First-principles data

[RPBE] Sn at the Σ5 (310)[001] symmetric tilt grain boundary in fcc Rh, one solute atom per 0.91 nm² (remark: the same calculation in r2SCAN missed its lab check): E_seg at the most favorable segregation site, relative to a substitutional site in bulk Rh (negative if bound) = -0.53 eV